Computed values

We ran MACE-MPA-0 (machine-learned potential) on SbAs₃Ta₄O₁₆ (space group P2) and found that its ω_max(Γ) of the simulation cell is 906.2 1/cm.

We ran SevenNet-0 (machine-learned potential) on a neutral vacancy on the In sublattice (next to 2 As and 2 P) in In₂Ga₂P₃As (space group Pmm2) (32-atom cell, from the pure elements) and found that its energy of formation is 2.0 eV.

We ran PBE0@PBE on the (001) facet of yttrium orthoniobate (YNbO₄) (space group P2/c) (7.9 Å film) and found that its ionization energy is 8.8 eV.

When a (100)-oriented ordered PtGe₀.₅Si₀.₅ surface (space group Pmma) (9.8 Å film) is calculated with PBEsol, the surface formation energy is 0.8 J/m².

We ran PBE on a (110)-oriented Nb₂Cr₂CN surface (space group P4mm) (6.4 Å film) (remark: doubtful: it includes the strain energy of another functional's geometry) and found that its surface formation energy is 1.9 J/m².

When a (010)-oriented TaVO₅ surface (space group P2₁/m) (3.7 Å film) is calculated with PBE, the calculated minimum direct energy gap is 1.960 eV.

We ran PW91 on a (101)-oriented CsFe₂As₂ surface (space group I4/mmm) (7.2 Å film) and found that its average DOS within approximately ±0.2 eV of the Fermi level is 0.747 states/eV per atom, its spin polarization near EF is -45.58 % and its largest local magnetic moment (spin contribution) is 2.395 μB.

We ran SevenNet-l3i5 (machine-learned potential) on Zn3CdO4 (space group Pm-3m) and found that its arithmetic mean of the Voigt and Reuss shear moduli is 54.10 GPa, its modulus of elasticity (Hill average) is 145.8 GPa, its ω_max(Γ) of the simulation cell is 507.6 1/cm, its Poisson's ratio (Hill) is 0.348, its longitudinal sound velocity vl (polycrystalline) is 5.801 km s⁻¹ and its isotropic aggregate VS is 2.803 km s⁻¹.

We ran r²SCAN on Cu2In2STeSe2 (space group C2) (remark: doubtful: it includes the strain energy of another functional's geometry) and found that its E_form is -0.5 eV/atom.

We ran LDA on a sheet of TaSSe (space group P6₃mc) (2 layers) (remark: doubtful) and found that its work function φ is 6.0 eV.

When a (100)-oriented Ta₂W₂CN₃ surface (space group Imm2) (7.3 Å film) is calculated with PBEsol, the surface formation energy is 3.2 J/m².

We ran SevenNet-0 (machine-learned potential) on the (010) surface of W2Si3Ge (space group Amm2) (9.1 Å film) and found that its surface formation energy is 1.1 J/m².

When the (111) surface of Mg2Si (space group Fm-3m) (18.3 Å film) is calculated with HSE06@PBE, the electron affinity χ is 2.7 eV.

We ran PBEsol on the (010) surface of Bi2Sb2S3Te3 (space group Cm) (8.3 Å film) and found that its mean nearest-neighbor separation is 2.622 Å, its film thickness (nucleus to nucleus) is 11.54 Å and its minimum interatomic distance is 2.441 Å.

We ran r²SCAN on the (110) facet of blue gold (AuIn₂) (6.9 Å film) and found that its surface formation energy is 0.6 J/m².

We ran rSCAN on the (001) facet of elemental silicon (Si) (21.7 Å film, hydrogen-capped) and found that its electron affinity χ is 4.0 eV.

When a (10-10) film of silicon dioxide (SiO₂) (about 7 Å thick, with Se for the outermost O) is calculated with PBEsol, the mean nearest-neighbor separation is 1.741 Å, the out-of-plane distance between the outermost atoms is 7.354 Å and the dNN between a substituted site and the rest of the film is 2.504 Å.

When ordered PdSi₀.₂₅Ge₀.₇₅ (space group Pm) is calculated with PET-MAD-S 1.6 (machine-learned potential), the arithmetic mean of the Voigt and Reuss shear moduli is 51.55 GPa, the modulus of elasticity (Hill average) is 136.0 GPa, the ω_max(Γ) of the simulation cell is 323.0 1/cm, the alloy formation enthalpy from the Pnma parent compounds PdSi and PdGe is 6.112 meV atom⁻¹, the Poisson's ratio (Hill) is 0.319 and the longitudinal sound velocity vl (polycrystalline) is 4.702 km s⁻¹.

When RuCuAl₂ (space group Cmme) is calculated with MACE-MPA-0 (machine-learned potential), the E_form is -0.5 eV/atom.

When a C dopant on a N site (next to 1 Ga, 2 Mg and 1 Sn) in MgScGaSnN₄ (space group Pm) (under +3.6% of biaxial strain in the (100) plane (on the ordered crystal's own axes), 1 in 16) is calculated with r²SCAN (remark: doubtful: it includes the strain energy of another functional's geometry), the substitutional energy is 3.5 eV.

We ran PBEsol on a neutral vacancy on the S sublattice (site 1 of 3) in a sheet of Hf₂ZrSeS₅ (36-atom cell) and found that its out-of-plane distance between the outermost atoms is 3.289 Å, its avg. 1NN radial relaxation around the defect (+ outward, − inward) is 0.393 Å and its largest displacement of a host atom is 0.399 Å.

When a neutral vacancy on the O sublattice (site 1 of 3) in calcium sulphate (CaSO₄) (space group Pmn2₁) (24-atom cell) is calculated with PBEsol, the avg. 1NN radial relaxation around the defect (+ outward, − inward) is -0.187 Å and the largest displacement of a host atom is 0.310 Å.

We ran PBE on Co substituting for Ni in NiSi2 (space group Fm-3m) (1 in 8) and found that its substitutional energy is -0.6 eV.

We ran PET-OMAD-S+D3(BJ) (machine-learned potential) on a (001)-oriented Cu₄TiS₄ surface (space group I4̄2m) (15.7 Å film) and found that its surface formation energy is 0.7 J/m².